First-principles data

compound  symmetry  theory  bulk modulus B_0 [GPa]
CsAsTeO6  P312  r2SCAN  63
IrLa3Si2  #62  r2SCAN  62
Ni2PdSi  #123  r2SCAN  222
Bi4Si3O12  I-43d  r²SCAN+rVV10  73
Pd12Cu6Te  R-3  r2SCAN  168
NbO8P2Rb  #14  r2SCAN  34
Al5Ir  #140  r2SCAN  119
GeIr2Mg2  #71  r2SCAN  132